Simulation summary

the reaction N2H4* → 2 NH2* on Mo(110) precovered with 6.2 Br per nm², 1.12 nm² cell; RPBE//rev-vdW-DF2 (remark: any barrier to entering the layer is left out); apparent activation energy relative to the gas-phase reactant: 0.08 eV
the reaction C2H4* → 2 CH2* on Cu(111); RPBE//rev-vdW-DF2 (remark: the saddle has no imaginary mode on a rigid slab); apparent activation energy relative to the gas-phase reactant: 2.22 eV
the reaction SiCl2F2* → SiClF2* + Cl* on Si-terminated IrSi(011) (axes b < a < c); RPBE//rev-vdW-DF2; apparent activation energy relative to the gas-phase reactant: 1.21 eV
loss of one H atom from adsorbed C2H6 to the Al/Ni-terminated NiAl(110) surface, leaving C2H5* and H*; RPBE//rev-vdW-DF2; apparent activation energy relative to the gas-phase reactant: 1.76 eV
loss of one F atom from adsorbed SiF2I2 to the Ni/Si-terminated NiSi(111) surface, leaving SiFI2* and F*; RPBE//rev-vdW-DF2 (remark: only an estimate, as no saddle converged); apparent activation energy relative to the gas-phase reactant: 1.46 eV
SiH4* dissociation to SiH3* + H* on Cl/Rh(111) with 7.0 Cl atoms/nm², 1.01 nm² cell; r2SCAN+rVV10//rev-vdW-DF2 (remark: the same calculation in rev-vdW-DF2 missed its lab check on clean surfaces' barriers; the slab's lower magnetic state isn't used); apparent activation energy relative to the gas-phase reactant: -1.32 eV
loss of one Cl atom from adsorbed AlHCl2 to the Al/Ir-terminated IrAl(110) surface, leaving AlHCl* and Cl*; rev-vdW-DF2 (remark: this method missed its lab check); apparent activation energy relative to the gas-phase reactant: -2.70 eV
SiBr3N(CH3)2* → SiBr2N(CH3)2* + Br* on the Si-terminated C54-TiSi2(111) surface; RPBE//rev-vdW-DF2; apparent activation energy relative to the gas-phase reactant: 1.08 eV
reaction Ir(EtCp)(cod)* → Ir(EtCp)* + cod* on Ir(111) precovered with 7.4 O per nm², 1.61 nm² cell, cod: 1,5-cyclooctadiene; rev-vdW-DF2 (remark: this method missed its lab check on clean surfaces' barriers; DFT didn't follow the whole path); apparent activation energy relative to the gas-phase reactant: 0.52 eV
reaction Ru(C2H5)Cp(CO)2* → RuCp(CO)2* + C2H5* on Ru(0001) precovered with 5.0 O per nm², 1.59 nm² cell; RPBE//rev-vdW-DF2; apparent activation energy relative to the gas-phase reactant: 1.32 eV; ΔΔE_TS (covered − clean, each vs. gas phase): 1.01 eV
reaction RhCl3* → RhCl2* + Cl* on Si-terminated MnP-type RhSi(011) (axes b < a < c) precovered with 3.8 N(CH3)2 per nm², 1.58 nm² cell; optB88-vdW//rev-vdW-DF2 (remark: the same calculation in rev-vdW-DF2 missed its lab check on clean surfaces' barriers; the layer rearranges into a higher form than its reference, and a lower one may exist); apparent activation energy relative to the gas-phase reactant: -4.32 eV; ΔΔE_TS (covered − clean, each vs. gas phase): 0.13 eV
MoOI4(a) → MoOI3(a) + I(a) on the Si-terminated (112) face of the tetragonal polymorph of MoSi2; RPBE//rev-vdW-DF2; apparent activation energy relative to the gas-phase reactant: -2.16 eV
reaction Ru(C6H6)(chd)* → Ru(cyclo[CCHCHCHCHCH])(chd)* + H* on Al-terminated RuAl(100), chd: 1,3-cyclohexadiene; RPBE//rev-vdW-DF2 (remark: the barrier may be too low, as DFT didn't follow the whole path); apparent activation energy relative to the gas-phase reactant: 1.39 eV
SiHI3(a) → SiI3(a) + H(a) on the Si-terminated (112) face of the tetragonal polymorph of WSi2; RPBE//rev-vdW-DF2 (remark: further bonds break past the saddle); apparent activation energy relative to the gas-phase reactant: 0.57 eV
TiSi(210) surface reaction Si3H8* → SiH3SiHSiH3* + H* (Si-terminated slab, cell edges b < c < a); r2SCAN+rVV10//rev-vdW-DF2 (remark: the same calculation in rev-vdW-DF2 missed its lab check; it probably has a faster way to split); apparent activation energy relative to the gas-phase reactant: -1.84 eV
dissociation Al(C2H5)2(acac)* → Al(C2H5)2* + acac* on the Al/Sc-terminated Al3Sc(111) surface, acac: acetylacetonate; RPBE//rev-vdW-DF2 (remark: DFT didn't follow the whole path); apparent activation energy relative to the gas-phase reactant: 1.20 eV